When the band of the O-H stretch of hydrogen-bonded OH bonded to Hf and Si (one mode per cell) at the reacting site before the step O-HfBr3* + H2S → O-HfBr2(SH)* + HBr (earlier: HfBr4 binds at O-H and loses Br as HBr) on Q³ α-cristobalite SiO2(101) surface (4.9 SiOH nm⁻²) (1.6 nm² per periodic cell) is calculated with DFT (PBEsol) (remark: not checked against measurements), the IIR per cell (E ⊥ surface) is 5.8 km/mol.